{"compound": "As2Se3", "space_group": "No. 12", "system": "Li in an interstitial position", "method": "r2SCAN+rVV10", "distance from the Li atom to its nearest neighbour, Se (charge +1) [Å]": 2.67}